Calculated properties

r2SCAN+rVV10 predicts that (H3O)(HF)3F (space group P-1) has an electron effective mass at 4° from [10−1] of 0.55 m_e, an electron effective mass at 12° from [111] of 0.59 m_e and an electron effective mass at 6° from [1−11] of 0.62 m_e.
r2SCAN+rVV10 predicts that CuPuBr₆ (space group No. 12) has an electron effective mass at 2° from [101] of 1.8 m_e, an electron m* (∥ b) of 7.3 m_e and an electron effective mass at 2° from [10−1] of 23 m_e.
r²SCAN gives Ca₂AgFeO₃Se (space group No. 129) an ab-plane effective electron mass of 8.1 m_e.
r2SCAN+rVV10 gives Bi₃InSe₆ (space group No. 36) an effective mass of electrons along the crystallographic a axis of 0.18 m_e, an electron m* (∥ b) of 0.38 m_e and a conduction-band effective mass along c of 2.9 m_e.
r2SCAN+rVV10 predicts that C₇H₁₁NO₃S (space group No. 9) has an effective electron mass at 5° to the a direction of 0.97 m_e, an electron effective mass m_e* at 5° from the (001) normal of 2.0 m_e and an electron m* (∥ b) of 3.1 m_e.
r²SCAN gives NaInSnF₆ (space group No. 102) an ab-plane effective electron mass of 1.1 m_e and a conduction-band effective mass along c of 3.7 m_e.
r2SCAN+rVV10 predicts that Sn₂Sb₂Se₅ (space group No. 164) has an ab-plane effective electron mass of 0.17 m_e and a conduction-band effective mass along c of 0.80 m_e.
r²SCAN predicts that NaFeN (space group P21/c) has an electron m* (∥ b) of 0.86 m_e, an effective electron mass at 2° to the a direction of 1.2 m_e and an electron effective mass m_e* at 2° from the (001) normal of 5.7 m_e.
r2SCAN+rVV10 gives KLiCdSe2 (space group P3m1) an ab-plane effective electron mass of 0.17 m_e and a conduction-band effective mass along c of 0.28 m_e.
r²SCAN predicts that Tl₂Zr(PO₄)₂ (space group No. 147) has an ab-plane effective electron mass of 0.71 m_e and a conduction-band effective mass along c of 2.5 m_e.
r²SCAN gives CaHoCuSe₂S (space group No. 63) an effective mass of electrons along the crystallographic a axis of 0.36 m_e, an electron m* (∥ b) of 0.94 m_e and a conduction-band effective mass along c of 1.0 m_e.
r²SCAN gives ordered Hf₀.₅Zr₀.₅IrSb (space group No. 6) an electron effective mass m_e* at 15° from the (001) normal of 0.44 m_e, an electron m* (∥ b) of 0.46 m_e and an effective electron mass at 15° to the a direction of 0.47 m_e.
r2SCAN+rVV10 predicts that chlorothiazide (C₇H₆O₄N₃S₂Cl) (space group No. 1) has an effective electron mass m*_e (∥ [01−1]) of 3.3 m_e and an effective mass of electrons along the crystallographic a axis of 6.2 m_e.
r²SCAN predicts that PbAcO₂F (space group No. 11) has an electron m* (∥ b) of 0.65 m_e, a CB effective mass m_e* at 14° from the a* direction of 0.67 m_e and an electron effective mass at 14° from the c axis of 1.7 m_e.
r2SCAN+rVV10 predicts that C₁₂H₁₄Cl₂N₄Pd₂ (space group No. 14) has a CB effective mass m_e* at 30° from the a* direction of 5.3 m_e and an electron effective mass at 6° from [10−1] of 10 m_e.
r²SCAN gives KS₂O₃ (space group No. 9) a conduction-band effective mass along c of 3.9 m_e and an electron m* (∥ b) of 37 m_e.
r²SCAN predicts that Sc(OH)3 (space group R-3) has an ab-plane effective electron mass of 3.0 m_e and a conduction-band effective mass along c of 3.1 m_e.
r2SCAN+rVV10 predicts that Ba₂SnSe₂S₂ (space group No. 11) has an electron effective mass at 4° from the c axis of 0.34 m_e, an electron m* (∥ b) of 0.45 m_e and a CB effective mass m_e* at 4° from the a* direction of 1.1 m_e.
r2SCAN+rVV10 predicts that K₂RuBr₄Cl₂ (space group No. 12) has a CB effective mass m_e* at 7° from the a* direction of 4.9 m_e, an electron effective mass at 7° from the c axis of 14 m_e and an electron m* (∥ b) of 16 m_e.
r2SCAN+rVV10 predicts that FrLiTe (space group P4/nmm) has an ab-plane effective electron mass of 0.26 m_e and a conduction-band effective mass along c of 0.25 m_e.
r2SCAN+rVV10 gives Cs₂ZrI₅Br (space group No. 107) an ab-plane effective electron mass of 0.88 m_e and a conduction-band effective mass along c of 22 m_e.
r2SCAN+U gives ZnNiGe₂O₆ (space group No. 15) an electron effective mass m_e* at 3° from the (001) normal of 0.30 m_e, an effective electron mass at 3° to the a direction of 0.33 m_e and an electron m* (∥ b) of 0.34 m_e.
r2SCAN+U+rVV10 gives Fe₂HBr₆ (space group No. 2) a CB effective mass m_e* at 6° from the a* direction of 18 m_e.
r2SCAN+rVV10 gives Na₂CaPuCl₈ (space group No. 10) an effective electron mass m*_e (∥ [101]) of 4.1 m_e.